Calculated properties

optB88-vdW//rev-vdW-DF2 gives the reaction RuCp2* → Ru(cyclo[CCHCHCHCH])(Cp)* + H* on Ru(0001) precovered with 1.3 (Cp) per nm² (surface cell area 1.59 nm²) (remark: the same calculation in rev-vdW-DF2 missed its lab check on clean surfaces' barriers; it binds differently on the clean surface) a change in transition-state energy from the clean surface, with both energies relative to the gas of 0.21 eV.
r2SCAN+rVV10//rev-vdW-DF2 predicts that the reaction N2* → 2 N* on Mo(110) precovered with 16.9 Si per nm² (1.12 nm² cell) (remark: the same calculation in rev-vdW-DF2 missed its lab check on clean surfaces' barriers; the barrier may be too high, as the path starts above the reactants' lowest state; a lower path, on which other bonds change too, may exist; it binds differently on the clean surface) has a change in transition-state energy from the clean surface, with both energies relative to the gas of 2.41 eV.